First-principles data

optB88-vdW//rev-vdW-DF2 predicts that Al[MeC(NiPr)2](CH3) adsorbed on AlNi-terminated NiAl(110) (iPr-amd: N,N'-diisopropylacetamidinate) (remark: the same calculation in rev-vdW-DF2 missed its lab check) has a reaction energy to form it from solid aluminum and gaseous CH4, NH3 and H2 of 4.29 eV.